InAs (F-43m) with Hf replacing 3.12% of the In atoms (5.6×10²⁰ cm⁻³), periodic array of neutral dopants, at the undoped r2SCAN+rVV10 lattice, no spin-orbit coupling / TASK on r2SCAN geometries (remark: not checked against measurements; dopant states pin the Fermi level, so the carrier count is an estimate) / average energy of the spin-majority Hf d-derived level within the conduction band, referenced to the valence-band maximum 1.78 eV / bottom of the majority-spin Hf d level in the conduction band, above the valence band edge 1.71 eV / E_top(majority-spin Hf d, CB) − E_VBM 1.89 eV / electron filling of the spin-majority Hf d-derived level in the conduction band 31 % / share on Hf of the majority-spin Hf d level in the conduction band 60 %
clean TiN(100), reaction AlCl3 → AlCl2* + Cl* (dissociative adsorption), 1.16 nm² cell / r2SCAN+rVV10 (remark: this method missed its lab check on barriers) / TS energy vs. separated reactants -1.82 eV / barrier for the reverse reaction 0.39 eV
reaction CoCp(CO)2(g) + 2/3 Si3H8(g) → CoSi2(s) + CpH(g) + 2 CO(g) + 13/6 H2(g) / ωB97M(2) with measured sublimation enthalpies and rev-vdW-DF2's formation energy of the solid (remark: the same calculation in ωB97M-V missed its lab check) / heat of reaction at 298 K (ΔH) 0.96 eV
ordered Ga0.5Al0.5Sb in #115, P interstitial, an ordered alloy / DD-RSH-CAM (remark: a lower state may be missing; spin-orbit coupling matters here, and is left out; a charge may not be stable; this method missed its lab check) / (+/0) level relative to the valence band maximum 0.45 eV / (+/0) level's depth below the conduction band minimum 0.71 eV / (0/-) level relative to the valence band maximum 0.48 eV / (0/-) level's depth below the conduction band minimum 0.68 eV
C-doped InAlP2 (P-4m2, 3.12% of In sites substituted, 3.4×10²⁰ cm⁻³), ordered alloy, periodic array of neutral dopants, at the undoped r2SCAN lattice, site symmetry m, no spin-orbit coupling / r2SCAN (remark: not checked against measurements; another form is close in energy, and other methods may prefer it) / total magnetic moment per dopant 1 μB / site-projected magnetic moment of C 0.36 μB / contribution of C's neighbours to the magnetic moment 0.04 μB
polar Pca2_1 ZrO2(001) slab between the Ti faces of two TiN(111) electrodes shorted together, 8 cation planes thick, rock-salt TiN strained to fit the film, abrupt single-domain model, polarization counted from cubic fluorite, with 1/2 O removed and 1/2 N added for each outermost cation at its top interface, polarized away from the top interface, at the interface that the polarization points away from / r2SCAN+rVV10 (remark: not checked against measurements) / number of contacts from film Zr to electrode Ti, normalized by interface area 25.0 per nm² / closest Zr(film)···Ti(electrode) contact 2.89 Å / mean separation of film Zr and electrode Ti atoms in contact across the interface 3.43 Å
amorphous indium gallium zinc oxide with an atomic ratio of In:Ga:Zn = 1:1:2, Ga atom (bonded to 4 O; 3.99 Å from the defect) at interstitial H (charge -1; as a hydroxyl; nearest metals Zn at 2.4 Å, Zn at 2.4 Å, Zn at 2.5 Å, Zn at 2.8 Å and In at 2.9 Å) / r2SCAN (remark: not checked against measurements; a learned potential made the glass; it may ionize in a larger cell; metals trap two of the electrons, and in HSE06 such forms are almost never as stable as charge +1; includes a lasting rearrangement of the glass; without the cell's charged background, about 0.2 eV higher per unit of positive charge; with the core hole its sign may differ) / initial-state contribution to the Ga 1s binding energy shift from the average over Ga atoms in the defect-free film -0.11 eV / initial-state gallium 1s core-electron binding energy minus that of the same atom without the defect 0.05 eV
hexagonal La2O3, Al-on-La substitution, charge +1, C1 but nearly Cs symmetry, local vibrational mode: the 2nd highest of 4 / r2SCAN / fractional contribution of the defect's aluminum atom to the kinetic energy of the mode 0.41 / proportion of the vibrational mode's kinetic energy carried by an O neighbour 1.80 Å away from the Al of the defect (greatest share of 3 such neighbours) 0.27 / mode kinetic energy fraction on O at 1.80 Å from the defect Al atom (2nd highest value among 3 such neighbors) 0.26 / proportion of the vibrational mode's kinetic energy carried by an O neighbour 1.80 Å away from the Al of the defect (3rd greatest share of 3 such neighbours) 0.02 / angle between the c axis and the displacement of the defect Al atom 89 degrees
amorphous indium gallium zinc oxide with an atomic ratio of In:Ga:Zn = 5:1:6, O atom (bonded to 3 In and 1 Zn; 3.24 Å from the defect) at an O vacancy (charge +2; the missing O was bonded to 2 In and 2 Zn; nearest metals Zn at 2.2 Å, In at 2.2 Å, Zn at 2.6 Å, In at 2.6 Å and Ga at 3.3 Å) / HSE06 on r2SCAN geometries (remark: such values missed their lab check; a learned potential made the glass) / ¹⁷O quadrupolar coupling constant C_Q 3.87 MHz
amorphous In-Ga-Zn oxide (In:Ga:Zn = 3:2:1), In atom (bonded to 6 O; 3.70 Å from the defect) at an O vacancy (charge +2; the missing O was bonded to 2 In, 1 Ga and 1 Zn; nearest metals Ga at 2.0 Å, In at 2.1 Å, Zn at 2.2 Å, In at 2.2 Å and In at 3.4 Å) / LAK on r2SCAN geometries (remark: such values missed their lab check, which had only other elements; a learned potential made the glass) / QCC C_Q for In-115 243 MHz
gaseous AlH2(NMe2), name: (dimethylamido)dihydridoaluminium / G0W0@ωB97X-D3(BJ)//ωB97X-D3(BJ) (remark: not checked against measurements) / negative of the energy of occupied level 2 relative to vacuum, counted from the highest, degenerate levels grouped 11.2 eV / negative of the energy of occupied level 3 relative to vacuum, counted from the highest, degenerate levels grouped 11.8 eV / negative of the energy of occupied level 4 relative to vacuum, counted from the highest, degenerate levels grouped 13.2 eV / negative of the energy of occupied level 5 relative to vacuum, counted from the highest, degenerate levels grouped 13.8 eV / negative of the energy of occupied level 6 relative to vacuum, counted from the highest, degenerate levels grouped 14.0 eV / negative of the energy of occupied level 7 relative to vacuum, counted from the highest, degenerate levels grouped 15.3 eV
Si2CN4 in #41, Cr interstitial / r2SCAN with HSE06 band edges (remark: a lower state may be missing; less sure for a partly filled d or f shell; the host's gap may be too narrow) / (+/0) level relative to the valence band maximum 2.98 eV / (+/0) level's depth below the conduction band minimum 2.79 eV / (0/-) level relative to the valence band maximum 3.77 eV / (0/-) level's depth below the conduction band minimum 2.00 eV